Calculated properties

Within RPA@r2SCAN, orthorhombic Nb₂TaCN₂ [Amm2] is found to have a ΔH_f of -0.9 eV/atom. Within MACE-MPA-0 (machine-learned potential), trigonal Ga₃Ca₃Ge₂SbO₁₄ [P321] is found to have a ΔH_f of -2.3 eV/atom. tetragonal CuAuY [I4mm] was studied in PET-OMAD-S (machine-learned potential), where its ΔH_f equals -0.5 eV/atom. Within DFT-r2SCAN, tetragonal SnMnCa [P4/nmm] (remark: not the ground state) is found to have a ΔH_f of -0.5 eV/atom. Within DFT-PBEsol, orthorhombic Hg₂AgBSe₂S₂ [Pmn2₁] is found to have a ΔH_f of -0.2 eV/atom. Within DFT-HSE06, orthorhombic GaSc₆N₇ [Immm] is found to have a ΔH_f of -1.8 eV/atom. Within DFT (LDA), rhombohedral In₆NP₄As [R3] is found to have a ΔH_f of -0.2 eV/atom. Within DFT-PBEsol, Zn4SSe3 [P-4m2] is found to have a ΔH_f of -0.7 eV/atom. Within PET-OMAD-S (machine-learned potential), hexagonal Hf₂YB₆ [P6/mmm] is found to have a ΔH_f of -0.9 eV/atom. fergusonite NbLuO₄ was studied in rev-vdW-DF2 (remark: doubtful: it includes the strain energy of another functional's geometry), where its ΔH_f equals -3.3 eV/atom. Within MS-PBEl, trigonal AlGa₂N₂As [P3m1] (remark: doubtful: the cell isn't fully relaxed) is found to have a ΔH_f of -0.3 eV/atom. monoclinic Zn₄Y₃LaCa₄ [Cm] was studied in r2SCAN+SOC, where its ΔH_f equals -0.2 eV/atom.